First-principles data

Task: estimate the r2SCAN meta-GGA result for LaCu3Cr4O12 (space group Im-3).
Answer: net magnetization 0.0 μ_B/atom

Task: estimate the r2SCAN meta-GGA result for LiBe2(BO3)F2 (space group Cc).
Answer: net magnetization 0.0 μ_B/atom